{"compound": "YScInN3", "space_group": "Pmmm, #47", "method": "r²SCAN", "remark": "doubtful: it includes the strain energy of another functional's geometry", "alloy formation enthalpy from the Pmmm parent compounds Sc2InN3 and Y2InN3 [meV atom⁻¹]": 21.09}